| formula | symmetry | system | theory | result |
|---|---|---|---|---|
| La-Ga-Sn compound La6GaSn2 | - | film with its surfaces parallel to the (10-10) planes, slab thickness of about 7 Å, surface indexed in the ordered cell | DFT-PBEsol | cell length a 4.796 Å; b lattice parameter 8.148 Å; ⟨dNN⟩ 3.100 Å; z_max − z_min of the atomic positions 5.327 Å |
| NbN | P-62m | Ta substituting for Nb (3-fold site), 1 in 18 | DFT (r2SCAN) | cell length a 5.225 Å; c-axis lattice parameter 2.909 Å; average nearest-neighbor distance at the 3-coordinate dopant site 2.028 Å; per-atom volume change ΔV/V0 -0.001 % |
| radium strontium palladium oxide RaSr2PdO5 | No. 71 | - | DFT-PBEsol | cell length a 3.965 Å; b lattice parameter 5.966 Å; c-axis lattice parameter 11.64 Å; volumetric mass density 7.088 g/cc; ⟨dNN⟩ 2.221 Å; average distance between Pd and its 6 nearest neighbours 2.023 Å |
| niobium titanium carbide NbTi5C6 | No. 10 | N_C defect (site 2 of 4), 1 in every 24 substituted | DFT (r2SCAN) | cell length a 5.328 Å; b lattice parameter 3.079 Å; c-axis lattice parameter 7.534 Å; average nearest-neighbor distance at the 6-coordinate dopant site 2.164 Å; per-atom volume change ΔV/V0 -0.289 % |
| barium gold arsenide Ba2Au5As3 | No. 21 | - | DFT-PBEsol | cell length a 6.944 Å; b lattice parameter 6.961 Å; c-axis lattice parameter 9.620 Å |
| magnesium cadmium zinc oxide MgCd3Zn2O6 | No. 6 | - | DFT (r2SCAN) | cell length a 5.857 Å; b lattice parameter 3.374 Å; c-axis lattice parameter 8.446 Å |
| La-Ga-Al compound LaGaAl | No. 194 | In_Al defect, 1 in every 8 substituted | DFT (r2SCAN) | cell length a 4.376 Å; c-axis lattice parameter 9.038 Å; average nearest-neighbor distance at the 3-coordinate dopant site 2.612 Å; per-atom volume change ΔV/V0 1.079 % |
| Sc3S4 | Cmmm | - | DFT (r2SCAN) | cell length a 7.412 Å; b lattice parameter 10.26 Å; c-axis lattice parameter 3.684 Å |
| HP2-silicon disulfide | - | W_Si defect (site 1 of 3), 1 in every 12 substituted | hybrid DFT (HSE06) | cell length a 7.485 Å; b lattice parameter 7.588 Å; c-axis lattice parameter 15.46 Å; average nearest-neighbor distance at the 4-coordinate dopant site 2.297 Å; per-atom volume change ΔV/V0 2.701 % |
| Ba2InGaO5 | Ima2 | Al substituting for Ga, 1 in 4 | DFT-PBEsol | cell length a 15.38 Å; b lattice parameter 6.112 Å; c-axis lattice parameter 5.897 Å; average nearest-neighbor distance at the 4-coordinate dopant site 1.773 Å; per-atom volume change ΔV/V0 -0.783 % |
| HfTi3CN3 | No. 221 | - | DFT (r2SCAN) | cell length a 4.344 Å |
| barium nickel silicide BaNiSi2 | No. 11 | - | DFT-PBEsol | cell length a 4.470 Å; b lattice parameter 4.083 Å; c-axis lattice parameter 8.883 Å; volumetric mass density 5.337 g/cc; ⟨dNN⟩ 2.576 Å; average distance between Si and its 3 nearest neighbours 2.431 Å |
| silver aluminium sulfide | No. 166 | Cu_Ag defect, Cu doping level: 7.69% | hybrid DFT (HSE06) | cell length a 3.541 Å; c-axis lattice parameter 21.75 Å; average nearest-neighbor distance at the 2-coordinate dopant site 2.209 Å; per-atom volume change ΔV/V0 -0.434 % |
| TaPt3Ni | C2/c | - | DFT (r2SCAN) | cell length a 4.754 Å; b lattice parameter 13.92 Å; c-axis lattice parameter 4.715 Å; volumetric mass density 18.61 g/cc; ⟨dNN⟩ 2.706 Å; lattice parameter β (conventional cell) 109.3 ° |
| magnesium niobium oxide Mg3Nb6O11 | No. 164 | Ti_Nb defect, 1 in every 12 substituted | DFT (r2SCAN) | cell length a 6.032 Å; c-axis lattice parameter 7.460 Å; average nearest-neighbor distance at the 5-coordinate dopant site 2.077 Å; per-atom volume change ΔV/V0 -0.778 % |
| Sr-Pd-Zn-Al compound Sr2Pd4Zn3Al | No. 115 | - | DFT (r2SCAN) | cell length a 4.329 Å; c-axis lattice parameter 10.50 Å |
| α-quartz germania | No. 152 | Se_O defect, Se doping level: 4.17% | hybrid DFT (HSE06) | cell length a 5.105 Å; c-axis lattice parameter 5.756 Å; average nearest-neighbor distance at the 2-coordinate dopant site 2.272 Å; per-atom volume change ΔV/V0 4.553 % |
| tungsten iron silicide W2Fe3Si | No. 194 | - | DFT-PBEsol | cell length a 4.698 Å; c-axis lattice parameter 7.555 Å |
| CdPb4S3Se2 | No. 160 | - | hybrid DFT (HSE06) | cell length a 4.206 Å; c-axis lattice parameter 51.50 Å; volumetric mass density 7.546 g/cc; ⟨dNN⟩ 2.938 Å; min. internuclear distance 2.806 Å |
| NbS2H | - | P_S defect in a sheet, 1 in every 18 substituted | hybrid DFT (HSE06) | cell length a 3.321 Å; z_max − z_min of the atomic positions 3.248 Å; average nearest-neighbor distance at the 6-coordinate dopant site 2.453 Å; relative change in area per atom 0.653 % |
| K-Tl compound KTl | No. 194 | - | DFT (r2SCAN) | cell length a 5.379 Å; c-axis lattice parameter 12.44 Å; volumetric mass density 5.187 g/cc; ⟨dNN⟩ 3.392 Å; min. internuclear distance 3.106 Å |
| Cd3Zn3Se2Te4 | P3m1 | In substituting for Zn (site 2 of 3), 1 in 9 | DFT (r2SCAN) | cell length a 4.402 Å; c-axis lattice parameter 21.73 Å; average nearest-neighbor distance at the 4-coordinate dopant site 2.886 Å; per-atom volume change ΔV/V0 2.065 % |
| Al10Ge2O19 | Cmc21 | F substituting for O (site 15 of 15), 1 in 38 | hybrid DFT (HSE06) | cell length a 5.850 Å; b lattice parameter 30.88 Å; c-axis lattice parameter 7.757 Å; average nearest-neighbor distance at the 3-coordinate dopant site 2.021 Å; per-atom volume change ΔV/V0 1.098 % |
| L10 PtNi | No. 123 | - | DFT (r2SCAN) | cell length a 2.707 Å; c-axis lattice parameter 3.582 Å |